formula, case, functional, remark, log10 of an upper bound on the high-pressure rate constant in s⁻¹ (200 °C), log10 of an upper bound on the high-pressure rate constant in s⁻¹ (300 °C), log10 of an upper bound on the high-pressure rate constant in s⁻¹ (400 °C)
the gas-phase reaction ZrCl4(thf) → ZrCl4 + THF, thf: tetrahydrofuran, a collision-limit estimate on ωB97M(2)//PBE0-D3(BJ), not checked against measurements, 7.8, 9.6, 10.8